HSE predicts that ScNb$_2$Mn$_3$ in P4/mmm, no. 123 (P = 8 GPa) (remark: doubtful: the cells may be in different spin or electronic states, so their differences needn't come from the stated change) has a lowest optical phonon at the zone centre (negative if imaginary) of 90.61 cm⁻¹.

HSE gives CuAl$_4$ in R$\bar{3}$m, no. 166 a lowest optical phonon at the zone centre (negative if imaginary) of 93.21 cm⁻¹.